r2SCAN gives MnP-type vanadium monosulfide (ε_biax = +1% in the (001) plane, all other strains zero) an electronic DOS in a window of about ±0.2 eV centered on the Fermi energy of 0.903 states/eV per atom, an E(ε) − E(0) of 2.887 meV/atom and a mean in-plane stress (negative in compression) of 2.926 GPa.
MS-B86bl predicts that InSnP [F-43m] has a volume per atom of 27.4 A^3/atom.
LDA gives ZrTiAu [I4mm] a lowest Γ-point phonon frequency excluding acoustic modes (imaginary reported as negative) of 119.8 cm⁻¹.
HSE06 predicts that LiSr2AgO4 [P4/mmm] has a volume per atom of 13.8 A^3/atom.
HSE12 predicts that AlIn₄As₄Sb [R3m, rhombohedral] has a calculated VBM–CBM gap of 0.76 eV.
HSE06 gives AlGa₂ScN₄ [Pmm2, orthorhombic] (+1% [100] uniaxial strain) a calculated minimum direct energy gap of 3.978 eV.
r2SCAN predicts that NiRhSrBaO₆ [F4̄3m, cubic] has a lowest Γ-point phonon frequency excluding acoustic modes (imaginary reported as negative) of 32.44 cm⁻¹.
PBEsol gives LaCuZnAl2 [I-4m2] (remark: without LO-TO splitting) a highest-frequency Γ mode without LO–TO splitting of 340 cm⁻¹.
r2SCAN+SOC gives strontium hexafluoroplumbate [Fm3̄m, cubic] a formation energy of -2.87 eV/atom.
PBEsol predicts that Al₁₀NbW [P312, trigonal] has a bulk modulus K of 123 GPa.
PBEsol predicts that PdPtZr₂ [Amm2, orthorhombic] has a ν_VRH of 0.369, a polycrystalline longitudinal elastic wave velocity v_l of 4.618 km/s, a polycrystalline transverse sound velocity of 2.106 km/s and a θ_D^el of 266.7 K.
r2SCAN gives HfZr5Rh4Cu2 [I4mm] (+4.5% biaxial strain in the (110) plane) a lowest Γ-point phonon frequency excluding acoustic modes (imaginary reported as negative) of 34.59 cm⁻¹.